DFT results

hydroxylated monoclinic ZrO2(-111), with 2.3 terminal OH, 2.3 bridging OH and 2.3 H2O per nm², reaction O-H* + Ta(NMe2)5 → O-Ta(NMe2)4* + HNMe2 (first ligand exchange), 1.33 nm² cell by r2SCAN+rVV10 => ZPE contribution to the surface reaction barrier E$_a$, referenced to the adsorbed reactant -0.05 eV, ZPE(TS) − ZPE(separated reactants) -0.07 eV, change in the pre-reaction adsorption energy on including ZPE -0.01 eV, zero-point correction to ΔE$_{rxn}$, from the separated reactants to the separated products 0.02 eV
amorphous multicomponent oxide with In, Ga and Zn cations in a mole ratio of 2:1:2, O atom (bonded to 2 In, 1 Ga and 1 Zn; 3.91 Å from the defect) at an O vacancy holding two H (charge 0; as two H on metals; the missing O was bonded to 2 In and 1 Zn; nearest metals Zn at 2.0 Å, In at 2.1 Å, Zn at 2.9 Å, In at 3.1 Å and Zn at 3.4 Å) by DFT (r2SCAN) (remark: such values missed their lab check; a learned potential made the glass; includes a lasting rearrangement of the glass) => ¹⁷O quadrupole coupling C_Q (eQV_zz/h) -1.73 MHz, quadrupole asymmetry parameter η 0.69
F-43m CdTe host with aluminum incorporated at 6.25% of the cadmium lattice positions (9.0×10²⁰ cm⁻³), periodic array of neutral dopants, at the undoped r2SCAN+rVV10 lattice, no spin-orbit coupling by LAK on r2SCAN geometries (remark: the same calculation in HSE06 missed its lab check; the sampled k-points may miss some valleys) => upward shift of the absorption onset energy (pristine host, same electron density, uniform neutralising background) 1.199 eV, Drude effective mass of the pure host with as many conduction electrons on a homogeneous positive background 0.363 mₑ, unscreened plasma frequency of the undoped host with the same number of electrons in a jellium background 1.85 eV
ruthenium (Ru) [P6$_3$/mmc, #194], S hopping between interstitial positions, at the highest saddle for diffusion in three dimensions, S next to 3 Ru by DFT (r2SCAN) => d$_{min}$(S-Ru) 2.00 Å, distance between the S atom and the closest Ru site of the perfect lattice 1.56 Å, jump length λ of the sulfur atom 2.13 Å
wurtzite aluminum nitride, Al-site Ge next to a N self-interstitial, charge -1, spin 1/2, about Cs symmetry, nucleus: Al with 4 N at 1.89 to 1.91 Å, 2.72 Å from the atom with the most spin, mean of 2 alike by hybrid DFT (HSE06) (remark: this charge is never the stable one; the isotropic part lacks core polarization) => isotropic hyperfine parameter a for ²⁷Al -11.3 MHz, b(²⁷Al) = (A$_∥$ − A$_{iso}$)/2 2.68 MHz
compacted amorphous SiO$_2$, reaction Si-O + NH3 → Si-NH2 + H-O of one molecule with one Si-O bond, at one 1.62 Å bond picked as typical, with the attacked Si bonded to 4 O, and the leaving O to 2 Si at an angle of 137° to the bond by transition-state theory on r2SCAN+rVV10 (remark: not checked against measurements; the glass is a bond-switching model; other bonds change too; includes the molecule's move from another atom, where it may react more easily; the attacked bond doesn't fully break; no tunnelling or back reaction) => log₁₀(k$_0$/s⁻¹) at 25 °C, with the zero-point term absorbed into the prefactor k$_0$ 15.9, decadic logarithm of the rate coefficient in s⁻¹ for a molecule in the site neighbouring the bond at 400 °C -3.2, log₁₀(k$_0$/s⁻¹) at 400 °C, with the zero-point term absorbed into the prefactor k$_0$ 14.4, decadic logarithm of the rate coefficient in s⁻¹ for a molecule in the site neighbouring the bond at 900 °C 3.9, log₁₀(k$_0$/s⁻¹) at 900 °C, with the zero-point term absorbed into the prefactor k$_0$ 14.0
ruthenium monosilicide (RuSi) [Pm$\bar{3}$m, #221], Pd impurity, rich limits set by the pure elements or spontaneous vacancies, ignoring other compounds by DFT (r2SCAN) (remark: this method missed its lab check; may not be converged with the cell's size; this route is in doubt) => equilibrium E$_a$ for Ru-vacancy-assisted diffusion from the ground-state site, Ru-rich 4.49 eV, Q (V_Si mechanism, equilibrium, Ru-rich, from the most stable site) 4.04 eV, Q (V_Ru mechanism, equilibrium, Si-rich, from the most stable site) 4.22 eV, equilibrium E$_a$ for Si-vacancy-assisted diffusion from the ground-state site, Si-rich 4.85 eV
clean (110) facet of NiAl, ordered monolayer of the carboxylic acid C12H25NO2 (R-COOH → RCOO* + ½ H2, R = 11-aminoundecyl), 3.46 molecules per nm², 2 per cell by rev-vdW-DF2 (remark: this kind of calculation missed its lab check) => monolayer thickness d between the uppermost atoms of the uncoated substrate and of the molecules, neglecting H 12.3 Å
amorphous oxide of Ga and Zn in the atomic ratio 2:1, O atom (bonded to 2 Ga and 1 Zn; 3.13 Å from the defect) (the higher in coupling of 2 such) at an O vacancy holding two H (charge +2; as one H on metal and a hydroxyl; the missing O was bonded to 2 Ga and 2 Zn; nearest metals Ga at 1.9 Å, Zn at 1.9 Å, Ga at 2.4 Å, Zn at 2.5 Å and Zn at 3.3 Å) by LAK on r2SCAN geometries (remark: such values missed their lab check; a learned potential made the glass) => ¹⁷O quadrupole coupling C_Q (eQV_zz/h) 4.63 MHz
amorphous In-Ga oxide (In:Ga = 1:1), Ga atom (bonded to 4 O; 3.72 Å from the defect) at an O vacancy (charge 0; the missing O was bonded to 3 Ga; nearest metals Ga at 1.5 Å, Ga at 1.6 Å, Ga at 2.4 Å, In at 3.4 Å and Ga at 3.4 Å) by HSE06 on r2SCAN geometries (remark: such values missed their lab check; a learned potential made the glass) => NQCC C_Q for Ga-71 17.2 MHz
freestanding rutile-type TiO$_2$ (P42/mnm) nanosheet with (110) faces and a thickness of 6 cation layers, 2×1 cell, bare, doped with 2 N for O and 1 O vacancy per 38 Å² cell, dopants in the outermost cation layer by r2SCAN+rVV10 (remark: not checked against measurements) => mean cation CN of N 3, average N bond length 1.905 Å, average net Bader charge per N atom -1.31 e, minimum N–N separation 3.31 Å, minimum distance between N and the oxygen vacancy 3.91 Å, average change in bond vectors far from the dopants 0.02 Å
A-lanthana, O-site F next to La-site Zr, charge 0, on the O site with 6 La at 2.73 Å, atom: O with 1 Zr at 2.13 Å and 4 La at 2.72 to 2.77 Å, 2.1 Å from the defect by DFT (r2SCAN) => O Bader charge q (ground state) -1.43 e, shift in the QTAIM atomic charge of O from its value in the defect-free crystal 0.01 e
cobalt disilicide (CoSi$_2$) [Fm$\bar{3}$m, #225], cleavage fracture on a (111) plane decorated with Ge_Si substitutional defects, fluorite-type structure, 2.05 Ge per nm² or 1 per 4 primitive cells of the plane, neutral cell, cut between atomic planes 1.53 Å apart, with Si outermost on both sides by PBEsol on rescaled r2SCAN geometries (remark: not checked against measurements) => change in unrelaxed cleavage energy per Ge atom with respect to the pristine crystal -0.72 eV, peak cohesive stress in unrelaxed cleavage, approximated by the stress at r2SCAN's peak-stress opening 27.0 GPa, relative change in peak traction compared with the pure crystal, estimated at the r2SCAN peak opening -7.3 %
alpha-aluminum oxide, Al-site Mg next to a Cu interstitial, charge +1, spin 1/2, about C1 symmetry, nucleus: Mg with 6 O at 1.91 to 2.08 Å and 1 Cu at 2.20 Å, part of the defect, 2.2 Å from the atom with the most spin by hybrid DFT (HSE06) (remark: the isotropic part lacks core polarization) => A$_{iso}$(²⁵Mg) 1.37 MHz, ²⁵Mg axial hyperfine parameter b (A∥ = a + 2b) -0.23 MHz
CCHCC adsorbed on the Al/Ru-terminated RuAl(110) surface by rev-vdW-DF2 => adsorbate net charge from Bader charge analysis -1.76 e, ΔWF on adsorption, 1.01 nm² per adsorbate -0.17 eV, ω$_{max}$ of the adsorbate (harmonic) 3062 cm^-1
Ga$_2$O$_3$ with an amorphous structure, O atom (neighbours Ga at 1.85 Å (which has 5 O), Ga at 1.89 Å (4 O), Ga at 1.90 Å (5 O); 2.39 Å from the defect) at an O vacancy (charge +2; the missing O was bonded to 4 Ga; nearest metals Ga at 2.0 Å, Ga at 2.1 Å, Ga at 2.5 Å, Ga at 2.7 Å and Ga at 3.1 Å) by DFT (r2SCAN) (remark: such values missed their lab check; a learned potential made the glass) => ¹⁷O quadrupole coupling C_Q (eQV_zz/h) 5.69 MHz, quadrupole asymmetry parameter η 0.09